Simulation summary

orthorhombic YCl3 (space group Cmcm); r2SCAN+D4; ρ 3.36 g/cm³; decomposition energy (negative if stable) -841 meV per atom; vs expt.: YCl3 (C2/m): density 2.67 g/cm³
orthorhombic KBaBN2 (space group Cmcm); GGA-PBE; enthalpy of formation -0.79 eV per atom